Computed values

[PBE] Be2 Mn1 in P63/mmc, No. 194, (10-10) slab, t_film = 7.1 Å (remark: doubtful: it includes the strain energy of another functional's geometry): surface energy = 3.52 J/m²
[SCAN] rock-salt TaC in Fm-3m, No. 225, (110) slab, t_film = 14.3 Å (remark: doubtful: it includes the strain energy of another functional's geometry): surface energy = 3.40 J/m²; vs experiment: TaC (phase not stated): mean surface energy = 1.29 J/m² (1373 K)
[PBE] Ti3Se4 in P63/m, (0001) surface, 5.3 Å film: surface energy = 0.72 J/m²
[SCC-DFTB (tight binding)] face-centered cubic Ag, (111) slab, t_film = 12.0 Å: surface energy = 1.09 J/m²; vs experiment: Ag (Fm-3m): mean surface energy = 1.12 J/m² (at the melting point)
[MEAM (force field)] hcp Cu, (0001) slab, t_film = 22.7 Å: surface energy = 1.15 J/m²; vs experiment: Cu (Fm-3m): mean surface energy = 1.7 J/m² (approximate, solid-vapour)
[PBE] rhombohedral GeSe in R3m, (11-20) surface, 3.9 Å film (remark: doubtful: it includes the strain energy of another functional's geometry): surface energy = 0.24 J/m²
[LDA] half-Heusler MgCuSn, (110) slab, t_film = 11.0 Å (remark: doubtful: it includes the strain energy of another functional's geometry): surface energy = 1.02 J/m²
[TPSS] Bi1 Li1 O3 in R-3c, No. 167, (11-20) slab, t_film = 8.2 Å (remark: doubtful: it includes the strain energy of another functional's geometry): surface energy = 1.08 J/m²
[PBE+D3(BJ)] α-Mg3Bi2, (11-20) slab, t_film = 9.4 Å (remark: doubtful: it includes the strain energy of another functional's geometry): surface energy = 0.65 J/m²
[LDA] In2 Zn1 in I4/mcm, No. 140, (101) slab, t_film = 6.5 Å (remark: doubtful: it includes the strain energy of another functional's geometry): surface energy = 0.76 J/m²
[WC] C54 TiGe2, (010) slab, t_film = 10.7 Å (remark: doubtful: it includes the strain energy of another functional's geometry): surface energy = 1.54 J/m²
[vdW-DF-cx] orthorhombic NiGe in Pnma, (010) surface, 6.9 Å film: surface energy = 1.87 J/m²